Simulation summary

## tetragonal Nb2Ta5Ti in I4/mmm, neutral Ta-on-Nb antisite defect, 32-atom cell
r2SCAN results
electronic DOS in a window of about ±0.4 eV centered on the Fermi energy: 1.347 states/eV per atom